Calculated properties

Task: estimate the DFT-PBEsol result for the (110) surface of ScAg2Zn (space group P4mm) (4.7 Å film).
Answer: density of states N(E) averaged over approximately EF ± 0.2 eV 0.857 states/eV per atom

Q: What does DFT-r2SCAN give for In₂Lu₃OSc₃ (space group Fmm2)?
A: The formation energy is -0.98 eV per atom.

Q: What does OFR2 give for AgCu₂LiO₄ (space group Pmm2)?
A: The density of states N(E) averaged over approximately EF ± 0.4 eV is 0.411 states/eV per atom.

Q: What does PET-OMAD-S (machine-learned potential) give for Sc_Hf (next to 2 S, 1 Se and 3 Te) in Hf₃S₂SeTe₃ (space group Cm) (1-in-9 replacement) (remark: doubtful: it includes the strain energy of another functional's geometry)?
A: The substitution energy is -0.51 eV.